Simulation summary

r²SCAN run on amorphous InGaZnO4 with a low mass density of 4.75 g cm⁻³, O atom (bonded to 2 Ga and 1 Zn; 3.26 Å from the defect) at an O vacancy (charge +2; the missing O was bonded to 1 In, 1 Ga and 1 Zn; nearest metals Zn at 1.9 Å, In at 2.2 Å, Ga at 2.5 Å, Ga at 3.2 Å and Ga at 3.3 Å) (remark: such values missed their lab check; a learned potential made the glass) finished: quadrupole coupling C_Q of ¹⁷O = -5.01 MHz, field-gradient asymmetry η = 0.25
HSE06 on r2SCAN geometries run on a-InGaZnO (In:Ga:Zn = 2:1:1), O atom (bonded to 1 In, 1 Ga and 1 Zn; 3.54 Å from the defect) at interstitial H (charge +1; as a hydroxyl; nearest metals Zn at 2.4 Å, Ga at 2.5 Å, In at 2.6 Å, In at 2.7 Å and In at 2.7 Å) (remark: such values missed their lab check; a learned potential made the glass) finished: quadrupole coupling C_Q of ¹⁷O = 6.58 MHz
HSE06 on r2SCAN geometries run on a-InGaZnO (In:Ga:Zn = 4:1:1), O atom (bonded to 1 In, 1 Ga and 2 Zn at 1.81 to 2.17 Å), sample 2, generated by quenching, no defect introduced (remark: such values missed their lab check; a learned potential made the glass) finished: quadrupole coupling C_Q of ¹⁷O = 3.24 MHz
LAK on r2SCAN geometries run on amorphous In-Zn-O with In:Zn = 1:3, O atom (bonded to 1 In and 3 Zn; 2.94 Å from the defect) at an O vacancy holding one H (charge +1; as H on metal; the missing O was bonded to 2 In and 2 Zn; nearest metals Zn at 1.8 Å, Zn at 2.3 Å, In at 2.5 Å, In at 2.6 Å and Zn at 2.8 Å) (remark: such values missed their lab check; a learned potential made the glass) finished: quadrupole coupling C_Q of ¹⁷O = -2.27 MHz